Compound	Space group	Case	Functional	Result
monoclinic WMoS<sub>2</sub>Te<sub>2</sub>	Cm, #8	atomically thin sheet, 2 layers	DFT-LDA	calculated energy band gap 1.1 eV
monoclinic ordered Hf<sub>0.5</sub>Zr<sub>0.5</sub>O<sub>2</sub>(010) surface	Pc, #7	5.2 Å film	DFT (PBEsol)	mean NN distance 1.996 Å; height difference between the highest and lowest nuclei in the film 4.499 Å; shortest interatomic distance d<sub>min</sub> 1.987 Å